First-principles data

At the HSE06 level, a vanadium dopant on an In site in bixbyite In$_{2}$O$_{3}$ (charge 0, spin 1, on the In site with 6 O at a mean 2.19 Å, about C2 symmetry, nucleus: In with 6 O at 2.18 to 2.22 Å, 3.8 Å from the atom with the most spin, mean of 2 alike) shows a quadrupole coupling eQVzz/h of ¹¹⁵In of 149 MHz, a field-gradient asymmetry η of 0.30, a net spin on the atom (in its Voronoi cell) of 0.001 electrons and a net s spin on the atom (in its PAW sphere) of 0.001 electrons.